DFT results

| compound | method | remark | result |
|---|---|---|---|
| P6_3/mmc Ti2AlC(0001) deposited on P4_2/mnm SnO2(100) | r2SCAN+rVV10 | this method failed a lab check: work of separation | work of separation 5.28 J/m² |
| P6_3/mmc RhTe(10-10) deposited on Fm-3m SrS(100) | r2SCAN+rVV10 | this method failed a lab check: work of separation | work of separation 0.346 J/m² |
| F-43m AlAs(110) deposited on Pnma CsPbBr3(010) | r2SCAN+rVV10 | - | work of separation 0.622 J/m²; shortest distance across 2.46 Å; interface dipole 0.281 eV |
| Pm-3m LuMg(111) deposited on Fm-3m Cu(111) | r2SCAN+rVV10 | - | work of separation 2.72 J/m²; shortest distance across 2.45 Å; contact potential -1.94 eV |
| I-42d CdSnP2(110) on I-42d CdGeAs2(110) | r2SCAN+rVV10 | - | work of separation 1.55 J/m²; shortest distance across 2.33 Å; interface dipole 0.0768 eV |
| Ru(0001)/TiN(001) | r2SCAN+rVV10 | - | work of separation 2.82 J/m²; work of adhesion (at most twice the metal's surface energy) 2.82 J/m²; contact angle 97.6 degrees; spacing 2.16 Å |
| R-3m KLaTe2(01-12) deposited on Pnma ScAlO3(110) | r2SCAN+rVV10 | - | work of separation 1.24 J/m²; shortest distance across 2.39 Å; interface dipole 0.423 eV |
| Na(110) on Ti-ended Ti3AlC2(0001) (312 MAX structure) | r2SCAN+rVV10 | - | work of separation 1.40 J/m²; work of adhesion (at most twice the metal's surface energy) 0.526 J/m²; contact angle 0 degrees; spacing 2.95 Å |